Simulation summary

the gas-phase reaction TiCl3Br → TiCl2Br + Cl was studied in ωB97M(2)//PBE0-D3(BJ), where its bond-breaking enthalpy at 298 K equals 379.6 kJ/mol.

the reaction MoCp2* + O* → Mo(cyclo[CCHCHCHCH])(Cp)* + OH* on Mo(110) was studied in optB88-vdW//rev-vdW-DF2 (remark: the same calculation in rev-vdW-DF2 missed its lab check), where its reaction barrier referenced to the separately adsorbed reactants equals 1.54 eV.

Within rev-vdW-DF2, HMe-amd adsorbed on Si-terminated NiSi2(111) (HMe-amd: N,N'-dimethylacetamidine) (remark: this method missed its lab check on binding energies) is found to have a G_ads (harmonic), 10 Pa, 200 °C of -0.03 eV, a G_ads (harmonic), 10 Pa, 300 °C of 0.25 eV and a G_ads (harmonic), 10 Pa, 400 °C of 0.52 eV.

Within PBEsol (partly with r²SCAN force constants) + T-matrix and Boltzmann transport, a vacancy on Ga's site in α-gallia (R-3c, rhombohedral) (-3 charge state, 1 × 10²⁰ defects per cm³, at 300 K within the relaxation time approximation, excluding scattering by free carriers) (remark: the same calculation in r2SCAN missed its lab check on dopants that give free carriers; the defect's scattering is probably a little low; the change in the bonds probably reaches beyond the atoms calculated; a lower structure may have been missed; this charge state may not be the stable one) is found to have a phonon frequency at 50% thermal conductivity accumulation of 2.2 THz and a cutoff phonon mean free path for 50% accumulation of κ_lat of 63 nm.

Within HSE06 on r²SCAN geometries, a Ga atom (bonded to 4 O; to 5 O without the defect; 2.49 Å from the defect) at an O vacancy (charge 0; the missing O was bonded to 1 In and 2 Ga; nearest metals In at 1.4 Å, Ga at 2.0 Å, Ga at 2.5 Å, Zn at 3.5 Å and Ga at 3.5 Å) in amorphous mixed oxide of indium, gallium and zinc in the atomic proportions 2:3:1 (remark: such values missed their lab check; a learned potential made the glass) is found to have a quadrupole interaction constant C_Q of the ⁷¹Ga nucleus of -13.4 MHz.

the Σ59 (7-13)[11-2] symmetric tilt grain boundary in diamond-cubic Si was studied in DFT-HSE06 (remark: from thin grains and few k-points, so it can be tenths of an eV off), where its computed band gap equals 1.33 eV, its EHO − E_VBM(bulk) equals 0.00 eV and its lowest unoccupied level with respect to the bulk conduction band bottom equals 0.19 eV.

Within DFT-HSE06, a zirconium monovacancy in monoclinic zirconium oxide (overall spin moment 1 μB when the defect charge is -1, 0 μB when it is -2, metastable arrangement when it is -1) (remark: one charge is never the lowest (negative U); such values missed their lab check) is found to have a relaxation energy in charge state -1, from the equilibrium geometry of charge state -2 of 1.53 eV, a Huang–Rhys factor in charge state -1, starting from the geometry of charge state -2 of 51, an effective vibrational energy ħΩ of the charge -1 state along the -1/-2 configuration coordinate of 26 meV, a relaxation energy in charge state -2, from the equilibrium geometry of charge state -1 of 1.60 eV, a Huang–Rhys factor in charge state -2, starting from the geometry of charge state -1 of 43 and an effective vibrational energy ħΩ of the charge -2 state along the -1/-2 configuration coordinate of 34 meV.

Within r²SCAN+rVV10, a C atom (in a molecule with no bond to the surface; bonded to 3 H and C) of intact adsorbed SiMe3(OEt) on (101) face of alpha-cristobalite SiO2 carrying 4.9 hydroxyls per square nanometre as single silanols (at a coverage of 0.61/nm²) is found to have a d_C-H of 1.09 angstrom, an internuclear distance of the carbon-carbon bond of 1.51 angstrom and a vertical position with respect to the top non-H surface atom prior to adsorption of 2.7 angstrom.

Within r²SCAN-D4//PBE0-D3(BJ), the gas-phase reaction W(OiPr)6 → W(OH)(OiPr)5 + propene (remark: not checked against measurements) is found to have a heat of reaction at 298 K (ΔH, negative if exothermic) of 81.7 kJ/mol.

Within r²SCAN+rVV10, tetragonal (P42/nmc) HfO2 with Pr on 6.25% of the cation sites and compensating vacancies on 1.56% of the O sites (stress-free, one quasi-random Hf30Pr2O63 cell) (remark: the tetragonal cell is distorted, and is tetragonal only on average) is found to have a Pr effective coordination number of 7.7, an average length of bonds to Pr of 2.410 angstrom, a Hf effective coordination number of 6.6, an average length of bonds to Hf of 2.132 angstrom, an O effective coordination number of 3.3 and an average length of bonds to O of 2.142 angstrom.

the S–Sr pair (neutral atoms, isolated) (lowest electronic state found, unrestricted calculation) was studied in scalar-relativistic Hartree-Fock (remark: unlike r2SCAN's), where its net unpaired electron count at an internuclear distance of 1.2 Å equals 0.00 and its net unpaired electron count at an internuclear distance of 1.6 Å equals 2.

Within r²SCAN+rVV10//rev-vdW-DF2, dissociation of adsorbed cyclo[CH2CH2CHCHCH2CHCHCH] into cyclo[CH2CHCHCH2CHCHCHCH]* and H* on Cu(111) (remark: not checked against measurements) is found to have an energy of reaction with all species adsorbed separately of 0.09 eV.